Simulation summary

HSE06 predicts that chlorine substituting for oxygen in amorphous indium gallium oxide with In:Ga = 2:1 (site-averaged) (remark: a learned potential made the glass; not checked against measurements; only 4 of 8 sites gave a value; the sites that gave a value needn't be typical; some of the neutral vacancies are shallow in r2SCAN, and may ionise in a larger cell) has a Fermi level, counted upwards from the conduction band minimum, at which the ion takes two electrons and parts into a neutral O vacancy and a distant ion (charge +1) of 0.76 eV.
HSE06 (relaxed in HSE06) predicts that fluorine substituting for oxygen in amorphous indium zinc oxide with In:Zn = 1:5 (site: O, original coordination: 4 Zn (1.94, 1.94, 2.03, 2.14 Å)) (remark: a learned potential made the glass; not checked against measurements; one site in one model) has a Fermi level, counted upwards from the conduction band minimum, at which the ion takes two electrons and parts into a neutral O vacancy and a distant ion (charge +1) of 0.74 eV.
DD-PBE0 gives a-InGaZnO (In:Ga:Zn = 2:1:2) with one O atom replaced by Cl (site-averaged) (remark: a learned potential made the glass; not checked against measurements; some of the neutral vacancies are shallow in r2SCAN, and may ionise in a larger cell) a Fermi level, counted upwards from the conduction band minimum, at which the ion takes two electrons and parts into a neutral O vacancy and a distant ion (charge +1) of 0.19 eV.
HSE06 predicts that the O-site Cl dopant in a-InGaZnO4 (threefold O site in the pristine host, with Ga at 1.82 Å, Zn at 2.01 Å and In at 2.11 Å) (remark: a learned potential made the glass; not checked against measurements; one site in one model) has a Fermi level, counted upwards from the conduction band minimum, at which the ion takes two electrons and parts into a neutral O vacancy and a distant ion (charge +1) of 0.37 eV.
HSE06 (relaxed in HSE06) predicts that a-InGaZnO (In:Ga:Zn = 3:2:1) with one O atom replaced by F (O site, original bond lengths 1.97 Å (Ga) and 2.12, 2.19, 2.22 Å (In)) (remark: a learned potential made the glass; not checked against measurements; one site in one model) has a Fermi level, counted upwards from the conduction band minimum, at which the ion takes two electrons and parts into a neutral O vacancy and a distant ion (charge +1) of 0.67 eV.
HSE06 predicts that chlorine substituting for oxygen in amorphous indium gallium oxide with In:Ga = 1:5 (Ga–O bond distances of 1.83, 1.95 and 1.95 Å at this oxygen site before the defect is introduced) (remark: a learned potential made the glass; not checked against measurements; one site in one model; includes a lasting rearrangement of the glass) has a Fermi level, counted upwards from the conduction band minimum, at which the ion takes two electrons and parts into a neutral O vacancy and a distant ion (charge +1) of 1.04 eV.
r2SCAN gives chlorine substituting for oxygen in amorphous gallium zinc oxide with Ga:Zn = 2:1 (on a threefold-coordinated O site with Ga (1.84, 1.88 Å) and Zn (1.96 Å) neighbors in the pristine host) (remark: a learned potential made the glass; not checked against measurements; one site in one model) a Fermi level, counted upwards from the conduction band minimum, at which the ion takes two electrons and parts into a neutral O vacancy and a distant ion (charge +1) of 0.33 eV.
HSE06 gives F on O's site in amorphous In-Ga-Zn oxide (In:Ga:Zn = 1:4:1) (at an O site originally bonded to Ga at 1.82 Å, Zn at 1.96 Å, In at 2.08 Å) (remark: a learned potential made the glass; not checked against measurements; one site in one model) a Fermi level, counted upwards from the conduction band minimum, at which the ion takes two electrons and parts into a neutral O vacancy and a distant ion (charge +1) of 0.00 eV.
HSE06 predicts that a-InGaZnO (In:Ga:Zn = 10:1:1) with one O atom replaced by Cl (site: O, original coordination: 4 In (2.15, 2.15, 2.21, 2.21 Å)) (remark: a learned potential made the glass; not checked against measurements; one site in one model) has a Fermi level, counted upwards from the conduction band minimum, at which the ion takes two electrons and parts into a neutral O vacancy and a distant ion (charge +1) of -0.07 eV.
HSE06 (relaxed in HSE06) predicts that chlorine substituting for oxygen in amorphous indium zinc oxide with In:Zn = 1:1 (site-averaged) (remark: a learned potential made the glass; not checked against measurements; the sites that gave a value needn't be typical; some of the neutral vacancies are shallow in r2SCAN, and may ionise in a larger cell) has a Fermi level, counted upwards from the conduction band minimum, at which the ion takes two electrons and parts into a neutral O vacancy and a distant ion (charge +1) of 0.71 eV.
HISS gives a-InGaZnO (In:Ga:Zn = 1:3:6) with one O atom replaced by Cl (oxygen position formerly bound to one zinc atom at 2.15 Å and three indium atoms at 2.12, 2.29 and 2.41 Å) (remark: a learned potential made the glass; not checked against measurements; one site in one model; includes a lasting rearrangement of the glass) a Fermi level, counted upwards from the conduction band minimum, at which the ion takes two electrons and parts into a neutral O vacancy and a distant ion (charge +1) of 0.63 eV.
HISS gives a-InGaZnO (In:Ga:Zn = 1:3:2) with one O atom replaced by Cl (on a threefold-coordinated O site with Ga (1.82, 1.88 Å) and Zn (1.94 Å) neighbors in the pristine host) (remark: a learned potential made the glass; not checked against measurements; one site in one model) a Fermi level, counted upwards from the conduction band minimum, at which the ion takes two electrons and parts into a neutral O vacancy and a distant ion (charge +1) of -0.20 eV.
HSE06 (relaxed in HSE06) predicts that a-InGaZnO (In:Ga:Zn = 3:1:1) with one O atom replaced by F (O site, original bond lengths 2.00 Å (Ga) and 2.19, 2.32, 2.34 Å (In)) (remark: a learned potential made the glass; not checked against measurements; one site in one model) has a Fermi level, counted upwards from the conduction band minimum, at which the ion takes two electrons and parts into a neutral O vacancy and a distant ion (charge +1) of 1.36 eV.
HSE06 gives chlorine substituting for oxygen in amorphous gallium zinc oxide with Ga:Zn = 5:1 (Ga–O bond distances of 1.85, 1.85 and 1.89 Å at this oxygen site before the defect is introduced) (remark: a learned potential made the glass; not checked against measurements; one site in one model; a lower form of another sort isn't counted) a Fermi level, counted upwards from the conduction band minimum, at which the ion takes two electrons and parts into a neutral O vacancy and a distant ion (charge +1) of -0.60 eV.
DD-PBE0 gives chlorine substituting for oxygen in amorphous gallium zinc oxide with Ga:Zn = 1:2 (O site, original bond lengths 1.85 Å (Ga) and 1.97, 2.02, 2.12 Å (Zn)) (remark: a learned potential made the glass; not checked against measurements; one site in one model) a Fermi level, counted upwards from the conduction band minimum, at which the ion takes two electrons and parts into a neutral O vacancy and a distant ion (charge +1) of -0.54 eV.
r2SCAN predicts that the O-site F dopant in a-Ga2O3 (Ga–O bond distances of 1.82, 1.91 and 1.95 Å at this oxygen site before the defect is introduced) (remark: a learned potential made the glass; not checked against measurements; one site in one model) has a Fermi level, counted upwards from the conduction band minimum, at which the ion takes two electrons and parts into a neutral O vacancy and a distant ion (charge +1) of 0.48 eV.
r2SCAN gives a-InGaZnO (In:Ga:Zn = 2:3:1) with one O atom replaced by F (site-averaged) (remark: a learned potential made the glass; not checked against measurements; some of the neutral vacancies are shallow in r2SCAN, and may ionise in a larger cell) a Fermi level, counted upwards from the conduction band minimum, at which the ion takes two electrons and parts into a neutral O vacancy and a distant ion (charge +1) of 0.60 eV.
DD-PBE0 gives fluorine substituting for oxygen in amorphous indium zinc oxide with In:Zn = 1:2 (Zn–O bond distances of 1.86, 1.90 and 1.90 Å at this oxygen site before the defect is introduced) (remark: a learned potential made the glass; not checked against measurements; one site in one model) a Fermi level, counted upwards from the conduction band minimum, at which the ion takes two electrons and parts into a neutral O vacancy and a distant ion (charge +1) of 0.15 eV.
r2SCAN predicts that the O-site Cl dopant in a-In2O3 (site: O, original coordination: 4 In (2.12, 2.15, 2.17, 2.47 Å)) (remark: a learned potential made the glass; not checked against measurements; one site in one model) has a Fermi level, counted upwards from the conduction band minimum, at which the ion takes two electrons and parts into a neutral O vacancy and a distant ion (charge +1) of 0.59 eV.
HSE06 predicts that fluorine substituting for oxygen in amorphous indium zinc oxide with In:Zn = 1:3 (O site whose first coordination shell was Zn at 1.93, 1.96 and 2.19 Å plus In at 2.17 Å) (remark: a learned potential made the glass; not checked against measurements; one site in one model) has a Fermi level, counted upwards from the conduction band minimum, at which the ion takes two electrons and parts into a neutral O vacancy and a distant ion (charge +1) of 1.03 eV.
r2SCAN predicts that F on O's site in amorphous In-Ga-Zn oxide (In:Ga:Zn = 1:1:2) (mean over sites) (remark: a learned potential made the glass; not checked against measurements) has a Fermi level, counted upwards from the conduction band minimum, at which the ion takes two electrons and parts into a neutral O vacancy and a distant ion (charge +1) of 0.49 eV.
HSE06 (relaxed in HSE06) predicts that fluorine substituting for oxygen in amorphous gallium zinc oxide with Ga:Zn = 1:1 (O site, original bond lengths 1.83 Å (Ga) and 1.97, 2.07, 2.31 Å (Zn)) (remark: a learned potential made the glass; not checked against measurements; one site in one model) has a Fermi level, counted upwards from the conduction band minimum, at which the ion takes two electrons and parts into a neutral O vacancy and a distant ion (charge +1) of -0.07 eV.
HISS gives chlorine substituting for oxygen in amorphous indium gallium oxide with In:Ga = 3:1 (O site, originally CN = 4 with r(Ga–O) = 1.89, 1.98 Å and r(In–O) = 2.15, 2.45 Å) (remark: a learned potential made the glass; not checked against measurements; one site in one model; includes a lasting rearrangement of the glass) a Fermi level, counted upwards from the conduction band minimum, at which the ion takes two electrons and parts into a neutral O vacancy and a distant ion (charge +1) of 0.85 eV.
HSE06 predicts that a-InGaZnO (In:Ga:Zn = 3:1:2) with one O atom replaced by F (O site, originally CN = 4 with r(Zn–O) = 1.96, 2.05 Å and r(In–O) = 2.11, 2.31 Å) (remark: a learned potential made the glass; not checked against measurements; one site in one model) has a Fermi level, counted upwards from the conduction band minimum, at which the ion takes two electrons and parts into a neutral O vacancy and a distant ion (charge +1) of 0.97 eV.